Q: What does r2SCAN+rVV10 give for Rb3FeCl5 [#63] (remark: the magnetic order is undecided)?
A: The highest magnetic moment on any atom is 3.47 μB, the saturation magnetisation μ_0M_s is 0.19 T and the FM stabilisation energy against the most favourable competing order is 0.0 meV per magnetic atom.

Task: estimate the PBE result for TbPdTl [#189].
Answer: formation energy per atom -0.65 eV per atom

Task: estimate the r2SCAN result for CaBeC [#129].
Answer: formation energy per atom -0.11 eV per atom

Task: estimate the r2SCAN result for La3Pd2Sn3 [#63].
Answer: formation energy per atom -0.96 eV per atom